{"formula": "(100)-oriented MgPb surface", "sg": "Pmma, #51", "case": "10.7 Å film", "xc": "PBE+D3(BJ)", "remark": "doubtful", "D(E) averaged from about 0.2 eV below to about 0.2 eV above E_F [states/eV per atom]": 0.367}
{"formula": "(100)-oriented Sc3RuC4 surface", "sg": "Immm, #71", "case": "4.9 Å film", "xc": "DFT (LDA)", "D(E) averaged from about 0.2 eV below to about 0.2 eV above E_F [states/eV per atom]": 0.755}